- amorphous ternary oxide containing indium and zinc in a mole ratio of 1 to 5, O atom (bonded to 2 In and 2 Zn at 1.96 to 2.24 Å), defect-free quenched configuration #3: HSE06 on r2SCAN geometries (remark: such values missed their lab check; a learned potential made the glass) ¹⁷O QCC (C_Q) 2.62 MHz
- amorphous InGaZnO4 (cooled at 3 K/ps), O atom (bonded to 2 In and 1 Ga; 3.84 Å from the defect) at an O vacancy (charge +2; the missing O was bonded to 1 Ga and 2 Zn; nearest metals Zn at 2.1 Å, Ga at 2.1 Å, Zn at 2.9 Å, In at 2.9 Å and Ga at 3.1 Å): r2SCAN meta-GGA (remark: such values missed their lab check; a learned potential made the glass; includes a lasting rearrangement of the glass) ¹⁷O QCC (C_Q) 4.65 MHz, asymmetry parameter η of the electric field gradient tensor 0.12
- amorphous ternary oxide containing indium and zinc in a mole ratio of 1 to 2, O atom (bonded to 1 In and 4 Zn; to 4 Zn without the defect; 2.82 Å from the defect) at an O vacancy (charge 0; the missing O was bonded to 2 In and 2 Zn; nearest metals Zn at 2.1 Å, Zn at 2.2 Å, In at 2.3 Å, In at 2.6 Å and Zn at 3.3 Å): HSE06 on r2SCAN geometries (remark: such values missed their lab check; a learned potential made the glass; the sign means little, as η is near 1) ¹⁷O QCC (C_Q) 2.45 MHz
- amorphous ternary oxide containing gallium and zinc in a mole ratio of 1 to 5, O atom (bonded to 4 Zn at 1.93 to 2.15 Å) (the lower in coupling of 2 such), defect-free quenched configuration #5: HSE06 on r2SCAN geometries (remark: such values missed their lab check; a learned potential made the glass) ¹⁷O QCC (C_Q) -3.09 MHz
- amorphous In-Zn oxide (In:Zn = 2:1), O atom (bonded to 3 In; 3.74 Å from the defect) at interstitial H (charge +1; as a hydroxyl; nearest metals Zn at 2.4 Å, In at 2.6 Å, In at 2.7 Å, In at 2.7 Å and Zn at 3.0 Å): HSE06 on r2SCAN geometries (remark: such values missed their lab check; a learned potential made the glass; includes a lasting rearrangement of the glass) ¹⁷O QCC (C_Q) 5.40 MHz
- amorphous ternary oxide containing indium and gallium in a mole ratio of 2 to 1, O atom (bonded to 4 In; 3.12 Å from the defect) at an O vacancy (charge +2; the missing O was bonded to 4 In; nearest metals In at 2.3 Å, In at 2.4 Å, In at 2.5 Å, In at 2.8 Å and In at 3.0 Å): HSE06 on r2SCAN geometries (remark: such values missed their lab check; a learned potential made the glass) ¹⁷O QCC (C_Q) 4.27 MHz
- amorphous In-Ga-Zn-O (In:Ga:Zn = 1:2:1), O atom (bonded to 1 In, 1 Ga and 1 Zn; 2.82 Å from the defect) at interstitial H (charge +1; as a hydroxyl; nearest metals In at 2.6 Å, Zn at 2.7 Å, In at 2.8 Å, Zn at 2.9 Å and In at 3.0 Å): HSE06 on r2SCAN geometries (remark: such values missed their lab check; a learned potential made the glass) ¹⁷O QCC (C_Q) 4.77 MHz
- amorphous ternary oxide containing indium and gallium in a mole ratio of 1 to 5, O atom (bonded to 3 Ga; 2.75 Å from the defect) (the higher in coupling of 2 such) at an O vacancy with one H 3.2 Å away (charge -1; as H on metal; the missing O was bonded to 3 Ga; the metals nearest to the vacant site are Ga at 1.6 Å, In at 1.8 Å, Ga at 2.1 Å, Ga at 3.1 Å and Ga at 3.4 Å): LAK on r2SCAN geometries (remark: such values missed their lab check; a learned potential made the glass; metals trap two of the electrons, and in HSE06 such forms are almost never as stable as charge +1) ¹⁷O QCC (C_Q) 5.78 MHz
- amorphous ternary oxide containing gallium and zinc in a mole ratio of 1 to 2, O atom (bonded to 1 Ga and 2 Zn; 2.82 Å from the defect) at interstitial H (charge +1; as a hydroxyl; nearest metals Zn at 2.3 Å, Zn at 2.5 Å, Ga at 2.6 Å, Zn at 2.8 Å and Zn at 2.9 Å): r2SCAN meta-GGA (remark: such values missed their lab check; a learned potential made the glass; the sign means little, as η is near 1) ¹⁷O QCC (C_Q) -3.08 MHz, asymmetry parameter η of the electric field gradient tensor 0.97
- amorphous ternary oxide containing indium and gallium in a mole ratio of 1 to 1, O atom (bonded to 1 In and 2 Ga; 3.74 Å from the defect) at interstitial H (charge +1; as a hydroxyl; nearest metals In at 2.6 Å, In at 2.6 Å, In at 3.0 Å, In at 3.4 Å and In at 3.4 Å): HSE06 on r2SCAN geometries (remark: such values missed their lab check; a learned potential made the glass) ¹⁷O QCC (C_Q) 5.25 MHz
- amorphous In-Ga-Zn-O (In:Ga:Zn = 1:4:1), O atom (bonded to 1 In and 3 Ga at 1.92 to 2.20 Å), defect-free quenched configuration #7: r2SCAN meta-GGA (remark: such values missed their lab check; a learned potential made the glass) ¹⁷O QCC (C_Q) 2.48 MHz, asymmetry parameter η of the electric field gradient tensor 0.75
- amorphous In-Ga-Zn oxide (In:Ga:Zn = 3:2:1), O atom (bonded to 1 In, 1 Ga and 1 Zn; 3.84 Å from the defect) at interstitial H (charge +1; as a hydroxyl; nearest metals Ga at 2.2 Å, Ga at 2.4 Å, Zn at 2.5 Å, In at 3.0 Å and In at 3.0 Å): LAK on r2SCAN geometries (remark: such values missed their lab check; a learned potential made the glass) ¹⁷O QCC (C_Q) 3.99 MHz
- amorphous In-Zn oxide (In:Zn = 1:3), O atom (bonded to 1 In and 3 Zn; 3.77 Å from the defect) at an O vacancy (charge +2; the missing O was bonded to 4 Zn; nearest metals Zn at 1.8 Å, Zn at 1.9 Å, Zn at 2.0 Å, Zn at 2.1 Å and Zn at 3.0 Å): HSE06 on r2SCAN geometries (remark: such values missed their lab check; a learned potential made the glass) ¹⁷O QCC (C_Q) -2.69 MHz
- amorphous ternary oxide containing gallium and zinc in a mole ratio of 5 to 1, O atom (bonded to 2 Ga and 2 Zn; 2.95 Å from the defect) at an O vacancy (charge 0; the missing O was bonded to 3 Ga; nearest metals Ga at 1.4 Å, Ga at 1.6 Å, Ga at 2.0 Å, Ga at 2.8 Å and Zn at 3.1 Å): LAK on r2SCAN geometries (remark: such values missed their lab check; a learned potential made the glass; the sign means little, as η is near 1) ¹⁷O QCC (C_Q) 2.76 MHz
- amorphous In-Ga-Zn-O (In:Ga:Zn = 5:1:6), O atom (neighbours Ga at 1.87 Å (which has 4 O), Zn at 2.01 Å (4 O), Zn at 2.01 Å (3 O), Zn at 2.02 Å (4 O); 2.73 Å from the defect) at interstitial H (charge -1; as H on metal; nearest metals Zn at 1.6 Å, In at 2.6 Å, Zn at 2.7 Å, Ga at 3.1 Å and Zn at 3.1 Å): HSE06 on r2SCAN geometries (remark: such values missed their lab check; a learned potential made the glass; usually not the lowest form at this charge; includes a lasting rearrangement of the glass) ¹⁷O QCC (C_Q) -3.32 MHz, asymmetry parameter η of the electric field gradient tensor 0.50
- amorphous ternary oxide containing indium and zinc in a mole ratio of 1 to 1, O atom (bonded to 4 Zn; 2.00 Å from the defect) at an O vacancy (charge +2; the missing O was bonded to 1 In and 2 Zn; nearest metals Zn at 2.0 Å, Zn at 2.1 Å, In at 2.2 Å, Zn at 3.4 Å and Zn at 3.6 Å): HSE06 on r2SCAN geometries (remark: such values missed their lab check; a learned potential made the glass) ¹⁷O QCC (C_Q) 0.81 MHz